{"formula": "antifluorite Rh2P", "xc": "r2SCAN meta-GGA", "lowest optical phonon frequency ω_opt(Γ) [cm-1]": 251, "frequency of the highest optical mode at q = 0 neglecting LO–TO splitting [cm-1]": 324}